Simulation summary

Formula	Space group	Functional	Volume per atom [Å³/atom]
Mg4Pt4ZnIn3	P-43m	HSE06 hybrid DFT	20.6
Co4CuAl5	P4/mmm	DFT (PBEsol)	11.6
ordered HgSn0.5Ge0.5AsP	C2	BEEF-vdW	27.0
ScTaRuFe	F-43m	PET-OMat-S (machine-learned potential)	15.3
TiFe2Al5	I4/mmm	r2SCAN meta-GGA	14.1
Hf2IrCo2	P4/mbm	DFT (PBEsol)	14.8
BaSrCuAsO	Pm	HSE06 hybrid DFT	23.0
marcasite-type ruthenium dinitride	-	MACE-MPA-0 (machine-learned potential)	9.4
ordered Cd0.2Zn0.8Se0.8Te0.2	C2	SevenNet-l3i5 (machine-learned potential)	25.9
TiAl6	C2/m	PET-MAD-S 1.6 (machine-learned potential)	16.1
Y2Cu2Ga	Cmmm	DFT (PBEsol)	19.3
CdGePAs	I212121	HSE06 hybrid DFT	23.9
AgSnGeSe4	C2	DFT (PBEsol)	28.3
NiCu2Al	I-4m2	r2SCAN meta-GGA	11.6
CsMgInAs2	C2/m	r2SCAN meta-GGA	32.6
Ti2TaRh3	P4/mmm	MACE-MPA-0 (machine-learned potential)	15.2